Calculations on N atom transfer from adsorbed CCN to the Si-terminated Mo3Si(110) surface, leaving C2* with optB88-vdW//rev-vdW-DF2 (remark: the same calculation in rev-vdW-DF2 missed its lab check) yield an activation barrier from the adsorbed reactant of 1.06 eV. Calculations on the Hf–N bond-breaking step in wet etching of surface-oxidized hafnium nitride by aqueous H2O2 (Hf(OH)3-NH2 cluster, no O–O scission) (3 added explicit waters, c(etchant) = 1 mol/L, via initial addition of the new group to the metal) with ωB97M-V/C-PCM//B3LYP-D4 (remark: this method missed its lab check; the metal has fewer neighbors than in many solids, so may react far more easily than its film; the metal may hold too few waters; ωB97M-V's barriers on metals are below measured ones) yield a Gibbs energy barrier at 25 °C (largest rise from the reactants or any minimum reached first) of 56.3 kJ/mol and a log10 of the Eyring rate per bond in s⁻¹ (25 °C, 1 mol/L of etchant) of 2.9. Calculations on the surface reaction C2H5* → CH3CH* + H* on the Si-terminated MnP-type RhSi(011) surface (axes b < a < c) with r2SCAN+rVV10//rev-vdW-DF2 (remark: the same calculation in rev-vdW-DF2 missed its lab check) yield an activation barrier from the adsorbed reactant of 1.25 eV. With r2SCAN+rVV10, we obtain for the reaction BuPO3H2 → PC4H11O2* + O* (BuPO3H2 = butylphosphonic acid) on clean (110) surface of molybdenum (cell footprint 1.12 nm²) a P-O distance at the transition state (a bond that the reaction breaks) of 1.67 Å and a lower bound on the transition state's imaginary frequency of 343 cm-1. Calculations on an Al vacancy (V_Al) in alpha-alumina (charge -1, spin 1, about C1 symmetry, nucleus: Al with 6 O at 1.82 to 1.97 Å, 1.93 Å from the atom with the most spin) with DD-PBE0 on HSE06 geometries yield a quadrupole coupling eQVzz/h of ²⁷Al of 3.10 MHz and a net spin on the atom (in its Voronoi cell) of -0.007 electrons. With r2SCAN + T-matrix, we obtain for Mg substituting for B (Mg_B) in cubic boron nitride (net charge: +1, number of unpaired electrons: 2) (remark: not checked against measurements; the defect's scattering is probably a little low; a weak resonance can come from the cell's size; leaves out scattering by the defect's spin or reorientation; rough, as its spin state depends on the k-points; sensitive to a small gap between the defect's levels) a resonant phonon-scattering frequency of 8.5 THz. Calculations on the SiH(CH3)3 adsorbate on Ir(111) with rev-vdW-DF2 (remark: this method missed its lab check on binding energies) yield a harmonic free energy of adsorption at 10 Pa (200 °C) of 0.62 eV, a harmonic free energy of adsorption at 10 Pa (300 °C) of 0.84 eV and a harmonic free energy of adsorption at 10 Pa (400 °C) of 1.05 eV. With RPBE, we obtain for AlAs in F-43m (in tension along [110], other stresses relaxed) a true tensile stress (at 1% tensile strain) of 1.00 GPa, a true tensile stress (at 2.5% tensile strain) of 2.44 GPa, a true tensile stress (at 5% tensile strain) of 4.62 GPa, a true tensile stress (at 7.5% tensile strain) of 6.54 GPa, a true tensile stress (at 10% tensile strain) of 8.18 GPa and a true tensile stress (at 12.5% tensile strain) of 9.58 GPa. With ωB97X-D3(BJ), we obtain for gaseous PbMe⁺ (singlet, cation of: methyllead) a Pb-C distance of 2.197 Å. With PBEsol on r2SCAN geometries, we obtain for Ag diffusing by the vacancy mechanism in molybdenum disilicide in I4/mmm (Si-site substitutional–vacancy pair, vacancy also on the Si site) (remark: the same calculation in r2SCAN missed its lab check; may not be converged with the cell's size) an activation energy of diffusion at a fixed vacancy concentration of 0.98 eV. With LDA, we obtain for scandium-doped Hf0.5Zr0.5O2 in the polar Pca2_1 phase, Sc on 6.25% of cation sites with compensating V_O on 1.56% of O sites ((001) epitaxial film, +3% biaxial strain, alloy modeled by one Hf15Zr15Sc2O63 SQS, polarization reversal of 32 formula units along the lowest path found without constraints) (remark: not checked against measurements; the path passes a structure below both polar states; its saddle is one of uniform reversal) a switching barrier of 10.1 meV per formula unit. With HISS, we obtain for C substituting for O (C_O) in low quartz (silica) (overall spin moment 0 μB when the defect charge is +2, 1 μB when it is +1) (remark: one charge is never the lowest (negative U); such values missed their lab check) a relaxation energy (charge +2, from the geometry of charge +1) of 1.63 eV, a Huang Rhys factor (charge +2, from the geometry of charge +1) of 24, an effective phonon energy (charge +2, along the +2/+1 configuration coordinate) of 62 meV, a relaxation energy (charge +1, from the geometry of charge +2) of 1.64 eV, a Huang Rhys factor (charge +1, from the geometry of charge +2) of 23 and an effective phonon energy (charge +1, along the +2/+1 configuration coordinate) of 63 meV.